band-to-band tunnelling in the simulated diode, from HSE06-matched PBE bands run on AlAs with a thickness of 1.1 µm and a doping concentration of 1 × 10¹⁵ cm⁻³ (remark: an upper limit) finished: common logarithm of the tunnelling current at the onset of breakdown = -20 A/cm²
r2SCAN meta-GGA run on Os3IrB4 in P-6m2 finished: total magnetic moment per atom = 0.00 Bohr magnetons per atom